1. F-43m SiGe host with selenium incorporated at 1.56% of the silicon lattice positions (3.7×10²⁰ cm⁻³), ordered alloy, periodic array of neutral dopants, at the undoped r2SCAN lattice, site symmetry -43m, no spin-orbit coupling: TASK on r²SCAN geometries (remark: not checked against measurements; its carriers are neither clearly free nor bound; the conduction band edge is ill-defined) ΔE_C on doping, lowest sublevel of the split edge -0.290 eV, spectral weight of the lowest sublevel of the split CBM 25 %, shift of the second-lowest split CBM level upon doping 0.008 eV, spectral weight (split conduction band edge, 2nd-lowest level) 48 %, ΔE on doping (3rd-lowest sublevel of the split CB edge) 0.130 eV, SW of the third-lowest conduction-band-edge sublevel 25 %
2. adsorbate-free Ir(111), surface Ir atom (bonded to 9 Ir, and to C and Co of the adsorbate; 0.3 Å above the adsorbate-free surface's top heavy atom; one of 2 alike) beside reacted dicobalt hexacarbonyl tert-butylacetylene (split into C10H9Co2O4 (on Ir), 2 × CO (on Ir) and H (on Ir)), coverage 0.63 per nm²: r²SCAN ΔSCF on r²SCAN+rVV10 geometries (remark: its lab check passed, but had no case like this; other products may be lower) Ir 4f7/2 BE (vs. E_F, one-point calibration to experiment) 61.07 eV, ΔBE(Ir 4f7/2) vs. the substrate peak 0.26 eV, initial-state contribution to the substrate-referenced iridium 4f7/2 binding-energy shift -0.05 eV, final-state contribution to the Ir 4f7/2 core-level shift relative to the substrate peak 0.31 eV
3. (101) surface of α-cristobalite SiO2 with a single-silanol density of 4.9 nm⁻², O atom (in C5H5MgO3; bonded to 2 O) of the adsorbed product of the step O-Mg(C5H5)* + O3 → O-Mg(C5H5O3)* (earlier: MgCp2 binds at O-H and loses Cp as CpH), coverage 0.61 per nm²: HSE06 ΔSCF on r²SCAN+rVV10 geometries (remark: its lab check passed, but had no case like this; the product may have lower forms; less sure, as electrons probably drifted into a level that the hole pulls down) O 1s binding energy (referenced to the vacuum level of the adsorbate-free surface, calibrated to one measured line) 539.64 eV, ΔBE(O 1s) vs. the substrate peak 1.69 eV
4. bare 4H-SiC(11-20), In atom (in CH3In; bonded to C, and to C and Si of the surface) of reacted InMe3 (split into CH3In (on C and Si), CH3 (on Si) and CH3 (on C)), coverage 0.93 per nm²: PBEsol ΔSCF on r²SCAN+rVV10 geometries (remark: its lab check passed, but had no case like this; its calibration, in a metal, may not carry over; other products may be lower) In 3d5/2 binding energy (referenced to the vacuum level of the adsorbate-free surface, calibrated to one measured line) 449.46 eV